Simulation summary

* bis(N,N'-diisopropylacetamidinato)nickel adsorbed on bare NiSi(010), in the setting Pnma, whose b is the shortest axis, coverage 0.44 per nm², intact: r²SCAN+rVV10 (remark: partly dissociated, with a bond stretched by over 18%; the thin slab distorts; the surface is metastable, as it has a lower form) adsorbate charge state from Bader charge analysis (net charge, electron gain negative) -0.82 e, change in surface work function due to the adsorbate -1.36 eV, magnitude of the net Hirshfeld spin moment on the adsorbate 1.19 μ_B
* Al (Fm-3m), B-N pair (interstitial B and interstitial N), 108-site supercell: DFT (r2SCAN) (remark: not checked against measurements) binding energy of the lowest-energy configuration found (positive = attractive) 0.278 eV
* gas-phase reaction Zr(OMe)4 → Zr(OMe)3 + OMe: ωB97M-V//PBE0-D3(BJ) (remark: not checked against measurements) bond dissociation enthalpy at 298 K 464.6 kJ mol⁻¹, Gibbs energy change on reaction at 298 K and 1 bar 409 kJ mol⁻¹, Gibbs energy change on reaction at 500 K and 1 bar 368 kJ mol⁻¹, Gibbs energy change on reaction at 700 K and 1 bar 326 kJ mol⁻¹
* gaseous Al(O)Me⁻, doublet, anion of: methyloxoaluminium: ωB97X-D3(BJ) aluminum–oxygen distance 1.639 Å, aluminum–carbon distance 2.021 Å, carbon–aluminum–oxygen angle 128 deg